We ran HSE06 on r²SCAN+rVV10 geometries on polar orthorhombic (Pca21) ZrO2 with Ba on 3.12% of the cation sites and compensating vacancies on 1.56% of the O sites ((001) film at +2% biaxial strain, one quasi-random Zr31BaO63 cell, lowest unconstrained path found for polarization reversal in 32 formula units) and found that its calculated band gap (at the transition state) is 5.11 eV. We ran CCSD(T)//PBE0-D3(BJ) on the gas-phase reaction SiI3OCH(CH2N(CH3)2)(CH3) → SiI3OCH(CH2NCH3)(CH3) + CH3 (remark: not checked against measurements; a species has a lower, rearranged form) and found that its reaction enthalpy at 298 K is 307.8 kJ/mol. We ran r²SCAN-D4/SMD//B3LYP-D4 with no outer waters and a literature proton hydration energy on the deprotonation of NH3OH⁺ to NH2OH and H⁺ in aqueous solution (ligand, in any protonation state: hydroxylamine) (remark: the same calculation in ωB97M-V/SMD missed its lab check; the method's mean absolute error on like measurements is 3.4 log units) and found that its pKa at 25 °C is 2.0. When orthorhombic Pca2₁ ZrO2 (ε_biax = +3%, (011) film, monodomain, axes: 1 long, 3 along P (P = 0 in fluorite)) is calculated with r2SCAN (remark: not checked against measurements), the elastic constant C44 is 78 GPa, the elastic constant C55 is 39 GPa and the elastic constant C66 is 90 GPa. When the reaction Ir(Cp)* → Ir(cyclo[CCHCHCHCH])* + H* on Ir(211) is calculated with rev-vdW-DF2 (remark: this method puts whole depositions too far uphill), the reaction energy (each species adsorbed separately) is -0.19 eV. We ran B3LYP-D4/C-PCM on the second activated complex in the rupture of the Si–N bond of SiF3–N(SiH3)2 (a cluster mimicking silicon nitride) by H2PO4⁻ in aqueous medium (3 further explicit waters, etchant at 1 mol/L, associative path; at this point: H transfer) and found that its Si-N distance (bond to the leaving group) is 1.722 Å and its magnitude of the imaginary frequency is 482 cm-1. We ran r2SCAN on a single oxygen vacancy with 2 extra F near the amorphous SiO2/amorphous InGaZnO4 heterointerface (model 2) (5.7 Å into the a-SiO2 from interface 2) (remark: one site in one model; shallow levels aren't counted) and found that its stable charge across the gap of amorphous InGaZnO4 is 0.00 e. We ran r2SCAN on an In atom (bonded to 6 O; 2.60 Å from the defect) at an O vacancy holding two H (charge +2; as one H on metal and a hydroxyl; the missing O was bonded to 2 In, 1 Ga and 1 Zn; nearest metals In at 2.0 Å, Zn at 2.1 Å, Ga at 2.3 Å, In at 2.8 Å and Zn at 3.2 Å) in amorphous InGaZnO4 (remark: such values missed their lab check, which had only other elements; a learned potential made the glass) and found that its quadrupole coupling C_Q of ¹¹⁵In is 188 MHz and its field-gradient asymmetry η is 0.59. When F⁻ attack on a Ge(SiH3)F2-SiH3 cluster representing SiGe with Ge–Si bond rupture in aqueous medium (3 additional explicit H₂O, etchant at 1 mol L⁻¹, alternative pathway (associative) rather than the lowest found) is calculated with PBE0-D3(BJ)/SMD//B3LYP-D4 (remark: this method missed its lab check; rough, as a constrained structure stands in for a saddle; ωB97M-V's barriers for Ge and SiGe are far above those from measured etch rates), the Gibbs energy barrier at 25 °C (largest rise from the reactants or any minimum reached first) is 143.2 kJ/mol. We ran G0W0 from r²SCAN + r²SCAN relaxation energies on C on the O site (C_O) in o-hafnium oxide (No. 29) (at the 4a Wyckoff position with 4 Hf + 3 O neighbours, average distance 2.33 Å) (remark: the host's gap may be too narrow; not converged with the cell's size; not checked against measurements) and found that its transition level above valence band (-1/-2) is 3.20 eV. We ran harmonic transition-state theory on optB88-vdW//rev-vdW-DF2 on the reaction Ni(EtCp)* → Ni(cyclo[C(CHCH3)CHCHCHCH])* + H* on Ni(111) (remark: the same calculation in rev-vdW-DF2 missed its lab check on barriers) and found that its log10 of the forward rate constant in s⁻¹ (200 °C) is 5.0, its log10 of the forward rate constant in s⁻¹ (300 °C) is 6.4, its log10 of the forward rate constant in s⁻¹ (400 °C) is 7.3 and its log10 of the backward rate constant in s⁻¹ (300 °C, per site at unit coverages) is 6.4. When the gas-phase dissociative ionization e⁻ + MoCp(CO)2(NO) → MoCp(CO)2⁺ + NO + 2 e⁻ is calculated with PBE0-D3(BJ)//ωB97X-D3(BJ) (remark: not checked against measurements; a ground state's spin is unsure), the thermochemical threshold energy at 0 K is 10.37 eV. When the etch step (*N)SnF3 + HF(g) → *NH + SnF4(g) (HF breaking the last Sn-N back bond; once the site has reacted with 2 HF; Sn in place of the reacting Si atom; the site also has a dative bond to *NH; the site also has a dative bond to *NH2) on β-Si3N4(0001) surface with 6.0 NH2 groups and 6.0 NH groups per nm² (supercell cross-section 1.50 nm²) is calculated with r²SCAN+rVV10 (remark: this method missed its lab check on barriers), the activation barrier (from the adsorbed state) is 1.12 eV, the transition-state energy (relative to the separated reactants) is 0.36 eV, the reverse barrier (from the adsorbed products) is 1.72 eV and the overall barrier (largest rise from any state to a later one, desorption included) is 2.80 eV. When the reaction Ni(tmeda)Cl2* → NiCl2* + tmeda* on Ni/Si-terminated NiSi(111) (tmeda: tetramethylethylenediamine) is calculated with RPBE//rev-vdW-DF2 (remark: this method puts whole depositions too far uphill; may be bound too weakly, as this method favours another spin), the reaction energy (each species adsorbed separately) is -1.09 eV. We ran transition-state theory on HSE06-D3(BJ)//r²SCAN+rVV10 on the reaction O-H* + Ru(chd)(CO)3 → O-Ru(CO)3(chd·H)* (Ru(chd)(CO)3 = tricarbonyl(1,3-cyclohexadiene)ruthenium) on amorphous TiO2 surface bearing 4.1 OH groups per nm² (at a gas pressure of 10 Pa, in a 1.46 nm² simulation cell) (remark: r2SCAN+rVV10 missed its lab check on sticking probabilities; one patch of a glass that a learned potential made) and found that its Arrhenius activation energy of the reaction from the adsorbed state (250 °C) is 0.83 eV, its log10 of the rate constant of the reaction from the adsorbed state in s⁻¹ (250 °C) is 4.0, its log10 of the reverse rate constant in s⁻¹ (250 °C) is 5.9 and its log10 of the forward rate per site in s⁻¹, ignoring the reverse reaction (250 °C) is -0.2. When gaseous Ga(O2CH)3⁺ (doublet, rearranged, cation of: tris(formato)gallium) is calculated with ωB97X-D3(BJ), the shortest Ga-O distance is 1.933 Å. We ran r²SCAN+rVV10 on single Ru atom on a freestanding h-BN monolayer with a tetravacancy made by removing one nitrogen atom and its three nearest neighbours (adatom at its adsorption site, supercell with 68 sheet atoms) and found that its highest filled level relative to the vacuum (on the atom's side) is -5.90 eV and its lowest empty level relative to the vacuum (on the atom's side) is -5.42 eV. When Zr2Ni2Sn (No. 136) (crystal structure from r2SCAN) is calculated with PBEsol, the product ρλ of resistivity and mean free path (constant mean free path, along a) is 27.8 ×10⁻¹⁶ Ω m², the product ρλ of resistivity and mean free path (constant mean free path, along c) is 17.2 ×10⁻¹⁶ Ω m² and the product ρλ of resistivity and mean free path (constant mean free path, from the conductivity's mean over directions) is 23.1 ×10⁻¹⁶ Ω m². When the intermediate in the aqueous oxidation of the Ge-Si bond of Ge(SiH3)(OH)2-SiH3 (a cluster model of SiGe) by peracetic acid with HF (3 further explicit waters, etchant at 1 mol/L, its parts already together, multistep oxidation; at this point: with the bond whole) is calculated with ωB97M-V/SMD//B3LYP-D4, the Ge-Si Wiberg bond order (bond to the leaving group) is 0.83, the intrinsic atomic orbital charge on the central Ge is 0.77 e and the intrinsic atomic orbital charge on the leaving Si is 0.58 e. When vapor-phase CF3OCH3 splitting into neutral CF3O and CH3 fragments (parent molecule: methyl trifluoromethyl ether) is calculated with B2GP-PLYP-D3(BJ)//ωB97X-D3(BJ) (remark: not checked against measurements), the bond dissociation energy at 0 K is 4.05 eV. When the H adatom on Si-terminated HfSi(210) (lattice parameters b < c < a) is calculated with rev-vdW-DF2, the net Bader charge on the adsorbate is -0.54 e, the work function change on adsorption (one adsorbate per 1.07 nm²) is -0.01 eV and the highest harmonic wavenumber of the adsorbate is 1331 cm-1. We ran HISS on N on the C site paired with a H interstitial (N_C–H_i) in 4H-silicon carbide (C_k site, net magnetic moment 1 μB when the charge is +1 and 0 μB when it is 0) (remark: one charge is never the lowest (negative U); such barriers missed their lab check, and real ones can be far lower) and found that its classical capture barrier from the configuration-coordinate curves (electron capture at charge +1) is 1.30 eV, its Marcus capture barrier (electron capture at charge +1) is 1.16 eV, its classical capture barrier from the configuration-coordinate curves (hole capture at charge 0) is 0.01 eV and its Marcus capture barrier (hole capture at charge 0) is 0.01 eV. We ran r2SCAN on a P interstitial (P_i) in rock-salt magnesium oxide (net charge +3 e) and found that its distance from P to O (the 3 nearest O) is 1.61 Å, its stretching force constant between P and O (the 3 nearest O) is 22.2 eV/Å², its distance from P to Mg (the nearest Mg) is 2.18 Å and its stretching force constant between P and Mg (the nearest Mg) is 18.3 eV/Å². When an In atom (bonded to 5 O at 2.08 to 2.23 Å) (the higher in coupling of 2 such) in am-In2O3 (quenched sample no. 4, free of defects) is calculated with HSE06 on r²SCAN geometries (remark: such values missed their lab check, which had only other elements; a learned potential made the glass), the quadrupole coupling C_Q of ¹¹⁵In is 71 MHz. When the gas-phase ion-pair formation e⁻ + MoOBr4 → MoBr4⁺ + O⁻ + e⁻ is calculated with CCSD(T)//ωB97X-D3(BJ) (remark: not checked against measurements; some of this molecule's thresholds have a large triples correction), the thermochemical threshold energy at 0 K is 11.72 eV. When the reaction Al-O + NH3 → Al-NH2 + H-O of one molecule with one Al-O bond in HfAl2O5 in non-crystalline form (one representative site: d(Al–O) = 1.79 Å, attacked Al neighbors 4 O, leaving O neighbors 1 Al + 2 Hf, ∠Al–O–X = 120°, 128° from this bond) is calculated with transition-state theory on r²SCAN+rVV10 (remark: not checked against measurements; a learned potential made the glass; other bonds change too; may be several orders of magnitude too high; the search is unsure in glasses with a metal; rough, as the saddle's unstable mode wasn't resolved; the attacked bond doesn't fully break; a higher saddle may lie on the way; no tunnelling or back reaction), the log10 of the rate per bond in s⁻¹ (in equilibrium with the gas at 1 bar, 25 °C) is -40.6. We ran PBEsol on rescaled r²SCAN geometries on a free-standing (0001) slab, 0.65 nm thick, of osmium (No. 194) (number of atomic layers N = 3) and found that its density of states at the Fermi level is 0.785 states/(eV atom). When loss of one H atom from adsorbed CH4 to the surface, forming CH3* and H*, on Al-terminated RuAl(100) is calculated with optB88-vdW//rev-vdW-DF2 (remark: the same calculation in rev-vdW-DF2 missed its lab check), the activation barrier from the adsorbed reactant is 1.56 eV and the energy of the transition state relative to the gas-phase reactant is 1.41 eV. We ran r²SCAN+rVV10//rev-vdW-DF2 on the reaction CH2CHCH* → CHCHCH* + H* on Si-terminated hexagonal MoSi2(10-11) (remark: not checked against measurements) and found that its reaction energy (each species adsorbed separately) is -0.57 eV. We ran ωB97M-V//PBE0-D3(BJ) on gaseous CoCl(CO)4 (remark: a ground state's spin is unsure) and found that its ground-state spin multiplicity is 1. We ran HISS on self-trapped holes (a peroxide at charge +2) in amorphous In-Ga oxide (In:Ga = 1:1) (on atoms within a few Å of an O site at the top of the valence band, originally bonded to In at 2.04 Å, In at 2.10 Å, In at 2.11 Å, Fermi level at the conduction band minimum, against the perfect film) (remark: a learned potential made the glass; not checked against measurements, and a related check on crystals missed; a single hole may be bound too weakly; one site in one model) and found that its formation energy (charge +1) is 2.16 eV. When aluminum (No. 225) (under uniaxial compression along [100], all other stress components relaxed) is calculated with r2SCAN, the distance between the Al-Al neighbours that the load stretches most (at 10% compressive strain) is 2.942 Å, the distance between the Al-Al neighbours that the load stretches most (at 11.2% compressive strain) is 2.962 Å, the distance between the Al-Al neighbours that the load stretches most (at 12% compressive strain) is 2.977 Å, the distance between the Al-Al neighbours that the load stretches most (at 12.5% compressive strain) is 2.988 Å, the distance between the Al-Al neighbours that the load stretches most (at 13% compressive strain) is 3.000 Å and the distance between the Al-Al neighbours that the load stretches most (at 14% compressive strain) is 3.024 Å.